First-principles data

We ran HSE06 hybrid DFT on a neutral Ge interstitial in Sn7Ge4Si in P3m1 (36-atom cell, from the pure elements) (remark: doubtful: it includes the strain energy of another functional's geometry) and found that its formation energy is 2.74 eV.

When a neutral missing Ba atom (v_{Ba}) (18-fold site) in Ga3Ag8Ba3 in P-1, triclinic (28-atom cell, chemical potentials of the pure elements) is calculated with r2SCAN meta-GGA, the formation energy is 2.10 eV.

We ran MACE-MPA-0 (machine-learned potential) on a neutral native Ge interstitial (Ge_{i}) in Ga2BaGe2 in Cmcm, orthorhombic (30-atom cell, chemical potentials of the pure elements) and found that its formation energy is 1.27 eV.

When a neutral H vacancy in CsAsH in C2/m (54-atom cell, from the pure elements) is calculated with HSE06 hybrid DFT (remark: doubtful: it includes the strain energy of another functional's geometry), the formation energy is 0.54 eV.